DFT (LDA) run on zinc-blende CdS, +2.25% shear, axes [110] and [001] finished: electron effective mass = 0.10 electron masses; vs lab value: unstrained CdS (hexagonal, P63mc): electron mass 0.21 m_e
DFT-PBEsol run on Ga8NAs4Sb3 (R3m) finished: formation energy = -0.09 eV per atom
DFT-r2SCAN run on BaFeRhO6 (P312) finished: magnetic moment = 0.56 μB per atom
HSE06+D3(BJ) run on TiSn2NbSe8 (P3m1), under biaxial strain of -2% in the (0001) plane finished: volume = 21.8 Å³ per atom
DFT-PBEsol run on MgPd3Cu2 (P-3m1), under biaxial strain of +1.5% in the (10-10) plane finished: reflectance at 589 nm = 62.40 %, refractive index at 589 nm = 2.282, extinction coefficient at 589 nm = 3.675, refractive index at 193 nm = 1.061, extinction coefficient at 193 nm = 1.381
DFT (LDA) run on MnRh2Cd4 (P4/mmm), same cell size and shape as MnRh2Ga4 finished: magnetic moment = 0.00 μB per atom
MS-B86bl run on Sr2SiS4 (P21/m) (remark: doubtful) finished: hole mass (harmonic mean over directions) = 1.139 m_e
r2SCAN+D3(BJ) run on CHN (I4mm) (remark: doubtful) finished: volume = 12.8 Å³ per atom